Computed values

| crystal | case | functional | remark | result |
|---|---|---|---|---|
| MoF6 adsorbed on F-precovered Mo(110) with 10.7 F atoms per nm² | 1.12 nm² cell | rev-vdW-DF2 | the layer rearranges into a higher form than its reference, and a lower one may exist; the layer has a lower arrangement that the search missed | net Bader charge on the adsorbate -1.11 e; work function change on adsorption 0.70 eV; highest harmonic wavenumber of the adsorbate 696 cm-1 |
| HCl-treated Al2O3(0001) (alpha phase, bare before treatment, 15.3 molecules adsorbed per nm²) | 1.37 nm² cell | r2SCAN+rVV10 | a rebuilt layer, which a real surface needn't reach | highest occupied level of the slab's upper half (relative to vacuum) -7.89 eV; lowest unoccupied level of the slab's upper half (relative to vacuum) -2.94 eV |